First-principles data

r2SCAN+rVV10 run on a free-standing (100) film of 6 cation layers cut from polar orthorhombic (Pca21) HfO2, polar axis c, 1×2 cell, bare, doped with 1 Mg for Hf and 1 O vacancy per 51 Å² cell, dopants in the middle layers (remark: not checked against measurements; the doped film is only metastable) finished: mean change on doping in the bond vectors of cation layer 1 (counted from the surface, mean of both faces) = 0.17 Å, mean change on doping in the bond vectors of cation layer 2 (counted from the surface, mean of both faces) = 0.22 Å, mean change on doping in the bond vectors of cation layer 3 (counted from the surface, mean of both faces) = 0.21 Å
r2SCAN+rVV10 run on freestanding (101)-oriented tetragonal HfO2 (P42/nmc) thin film with a thickness of 6 cation layers, hkl with respect to a = 3.6 Å, b = 3.6 Å, c = 5.2 Å, both faces with 2 adsorbed H2O, 2 Al on Hf sites and 1 O vacancy per 45 Å² supercell, dopants at the film centre (remark: not checked against measurements; sensitive to the arrangement of H) finished: mean change on doping in the bond vectors of cation layer 1 (counted from the face with the higher vacuum level before doping) = 0.14 Å, mean change on doping in the bond vectors of cation layer 2 (counted from the face with the higher vacuum level before doping) = 0.36 Å, mean change on doping in the bond vectors of cation layer 3 (counted from the face with the higher vacuum level before doping) = 0.56 Å, mean change on doping in the bond vectors of cation layer 4 (counted from the face with the higher vacuum level before doping) = 0.30 Å, mean change on doping in the bond vectors of cation layer 5 (counted from the face with the higher vacuum level before doping) = 0.14 Å, mean change on doping in the bond vectors of cation layer 6 (counted from the face with the higher vacuum level before doping) = 0.05 Å
r2SCAN+rVV10 run on a free-standing (-111) film of 6 cation layers cut from monoclinic (P21/c) Hf0.5Zr0.5O2, Hf and Zr in alternate planes, 2×1 cell, bare, doped with 2 Y for Hf and 1 O vacancy per 88 Å² cell, dopants in the middle layers (remark: not checked against measurements) finished: mean change on doping in the bond vectors of cation layer 1 (counted from the surface, mean of both faces) = 0.03 Å, mean change on doping in the bond vectors of cation layer 2 (counted from the surface, mean of both faces) = 0.05 Å, mean change on doping in the bond vectors of cation layer 3 (counted from the surface, mean of both faces) = 0.15 Å